Calculated properties

NbGaC2 (P6_3mc, No. 186) | PET-OMAD-S (machine-learned potential) (remark: without LO-TO splitting) | maximum zone-center phonon frequency (no LO-TO splitting) 795 cm-1
CuAu3 (Pm-3m, No. 221), +2% uniaxial strain along [001] | WC | density of electronic states g(E) within roughly 0.2 eV on either side of the Fermi level 0.324 states/eV per atom | average electron speed at the Fermi level 8.311 10⁵ m/s
ReSSe (R3m, No. 160) | PBE+D3(BJ) | density of electronic states g(E) within roughly 0.2 eV on either side of the Fermi level 0.682 states/eV per atom | average electron speed at the Fermi level 3.567 10⁵ m/s
NbVO4 (I41md) | revPBE | total magnetic moment per atom 0.33 μB/atom